First-principles data

CH3CHCH* ⟶ CH3CCH* + H* at the Si-terminated (011) facet of PtSi (lattice constants b < a < c)
functional: harmonic transition-state theory on RPBE//rev-vdW-DF2
log10 of the rate constant of the forward reaction in s⁻¹ at 200 °C: -5.5
log10 of the rate constant of the forward reaction in s⁻¹ at 300 °C: -2.4
log10 of the rate constant of the forward reaction in s⁻¹ at 400 °C: -0.3
log10 kb (s⁻¹ per site, unit coverages) at 300 °C: -2.2

the reaction MoCp(CO)2(NO)* → MoCp(CO)2* + NO* on Mo(111)
functional: harmonic transition-state theory on RPBE//rev-vdW-DF2
remark: it probably has a faster way to split
log10 of the rate constant of the forward reaction in s⁻¹ at 200 °C: 13.0
log10 of the rate constant of the forward reaction in s⁻¹ at 300 °C: 13.0
log10 of the rate constant of the forward reaction in s⁻¹ at 400 °C: 13.0
log10 kb (s⁻¹ per site, unit coverages) at 300 °C: 13.1
log10 of the reactive sticking coefficient at 300 °C: 0.0

the reaction Rh(MeCp)* + O* → Rh* + cyclo[C(CH3)(O)CHCHCHCH]* on Rh(211)
functional: harmonic transition-state theory on rev-vdW-DF2
remark: this method missed its lab check on barriers; the saddle is only one stage's, and another may be higher; a much lower path may exist; DFT didn't follow the whole path
log₁₀(k1/s⁻¹), forward step, per site with θ = 1 for each adsorbed reactant, T = 200 °C: -9.9
log₁₀(k1/s⁻¹), forward step, per site with θ = 1 for each adsorbed reactant, T = 300 °C: -5.9
log₁₀(k1/s⁻¹), forward step, per site with θ = 1 for each adsorbed reactant, T = 400 °C: -3.1
log10 kb (s⁻¹ per site, unit coverages) at 300 °C: 4.2

the reaction Ru(Me-amd)2(CO)2* + O* → Ru(Me-amd)2(CO)* + CO2* on Ru(0001), Me-amd: N,N'-dimethylacetamidinate
functional: harmonic transition-state theory on RPBE//rev-vdW-DF2
remark: only an estimate, as no saddle converged
log₁₀(k1/s⁻¹), forward step, per site with θ = 1 for each adsorbed reactant, T = 200 °C: 0.7
log₁₀(k1/s⁻¹), forward step, per site with θ = 1 for each adsorbed reactant, T = 300 °C: 2.7
log₁₀(k1/s⁻¹), forward step, per site with θ = 1 for each adsorbed reactant, T = 400 °C: 4.2
log10 kb (s⁻¹ per site, unit coverages) at 300 °C: 9.9

CH3C(O)O* + O* → CH2C(O)O* + OH* step on the (111) surface of Ir
functional: harmonic transition-state theory on rev-vdW-DF2
remark: this method missed its lab check on barriers
log₁₀(k1/s⁻¹), forward step, per site with θ = 1 for each adsorbed reactant, T = 200 °C: -5.8
log₁₀(k1/s⁻¹), forward step, per site with θ = 1 for each adsorbed reactant, T = 300 °C: -2.7
log₁₀(k1/s⁻¹), forward step, per site with θ = 1 for each adsorbed reactant, T = 400 °C: -0.5
log10 kb (s⁻¹ per site, unit coverages) at 300 °C: 3.9

reaction Ti(N(CH3)2)2* + H* → Ti(N(CH3)2)* + HN(CH3)2* on Si-terminated C49-TiSi2(021) (axes a < c < b)
functional: harmonic transition-state theory on rev-vdW-DF2
remark: this method missed its lab check on barriers; the saddle is only one stage's, and another may be higher; DFT didn't follow the whole path
log₁₀(k1/s⁻¹), forward step, per site with θ = 1 for each adsorbed reactant, T = 200 °C: -0.9
log₁₀(k1/s⁻¹), forward step, per site with θ = 1 for each adsorbed reactant, T = 300 °C: 1.7
log₁₀(k1/s⁻¹), forward step, per site with θ = 1 for each adsorbed reactant, T = 400 °C: 3.6
log10 kb (s⁻¹ per site, unit coverages) at 300 °C: 3.7

elementary step CH2CCHCCH* → CH2CCHC* + CH* over (Ni,Si)-terminated NiSi(010) indexed with b < a < c
functional: harmonic transition-state theory on rev-vdW-DF2
remark: this method missed its lab check on barriers
log10 of the rate constant of the forward reaction in s⁻¹ at 200 °C: -3.6
log10 of the rate constant of the forward reaction in s⁻¹ at 300 °C: -0.6
log10 of the rate constant of the forward reaction in s⁻¹ at 400 °C: 1.5
log10 kb (s⁻¹ per site, unit coverages) at 300 °C: 0.1
log10 of the reactive sticking coefficient at 300 °C: 0.0

iodine transfer from adsorbed SiI3N(CH3)2 to the Si-terminated (10-11) surface of hexagonal MoSi2 to form adsorbed SiI2N(CH3)2
functional: harmonic transition-state theory on r2SCAN+rVV10//rev-vdW-DF2
remark: the same calculation in rev-vdW-DF2 missed its lab check on barriers; the surface itself rearranges
log10 of the rate constant of the forward reaction in s⁻¹ at 200 °C: 10.4
log10 of the rate constant of the forward reaction in s⁻¹ at 300 °C: 10.8
log10 of the rate constant of the forward reaction in s⁻¹ at 400 °C: 11.1
log10 kb (s⁻¹ per site, unit coverages) at 300 °C: -3.3
log10 of the reactive sticking coefficient at 300 °C: -0.7

step in which adsorbed Al(CH3)2Cl and adsorbed RhCl(PF3)2 react to give adsorbed Al(CH3)2Cl2 and adsorbed Rh(PF3)2 on Al/Rh-terminated RhAl(110)
functional: harmonic transition-state theory on rev-vdW-DF2
remark: this method missed its lab check on barriers; only an estimate, as no saddle converged; further bonds break past the saddle
log₁₀(k1/s⁻¹), forward step, per site with θ = 1 for each adsorbed reactant, T = 200 °C: -1.4
log₁₀(k1/s⁻¹), forward step, per site with θ = 1 for each adsorbed reactant, T = 300 °C: 1.2
log₁₀(k1/s⁻¹), forward step, per site with θ = 1 for each adsorbed reactant, T = 400 °C: 2.9
log10 kb (s⁻¹ per site, unit coverages) at 300 °C: -3.4

the reaction Ta(N(CH3)2)2* → Ta(N(CH3)2)* + N(CH3)2* on Al-terminated Al3Ta(110)
functional: harmonic transition-state theory on rev-vdW-DF2
remark: this method missed its lab check on barriers
log10 of the rate constant of the forward reaction in s⁻¹ at 200 °C: 2.1
log10 of the rate constant of the forward reaction in s⁻¹ at 300 °C: 4.1
log10 of the rate constant of the forward reaction in s⁻¹ at 400 °C: 5.6
log10 kb (s⁻¹ per site, unit coverages) at 300 °C: 6.7